Simulation summary

Within DFT (LDA), beta1-NiZn (P4/mmm, tetragonal) is found to have a calculated E_gap of 0.00 eV.
Within DFT (r2SCAN), the (001) face of Zr2N (P42/mnm, tetragonal) (d_slab = 8.2 Å) is found to have an average nearest-neighbor distance of 2.171 Å, a separation of the film's two opposite outermost atomic planes of 6.391 Å and a closest atom–atom distance of 2.071 Å.
CoPt3Pd8Ni4 (R3m) was studied in EAM (force field), where its c44 equals 50.93 GPa and its highest Gamma-point phonon wavenumber of the calculated cell equals 269.8 1/cm.
YAlO3 (R32, rhombohedral) was studied in DFT-PBEsol (remark: doubtful), where its directional harmonic mean hole mass ⟨1/m_h*⟩⁻¹ equals 1.681 m0.
Within HSE06@PBE, the (11-20) surface of AlBNP (P3m1) (9.5 Å film) is found to have a calculated E_gap of 2.40 eV.
The (110) surface of Co2Ag (I4/mmm) (5.7 Å film) was studied in EAM (force field), where its surface energy γ equals 1.45 J/m².
Within DFT-PBE, the (100) face of matlockite (PbFCl) (d_slab = 8.0 Å) is found to have a surface energy γ of 0.24 J/m².
A 2D sheet of 4H-CdI2 (1L) was studied in r2SCAN+D4, where its directional harmonic mean hole mass ⟨1/m_h*⟩⁻¹ equals 0.762 m0.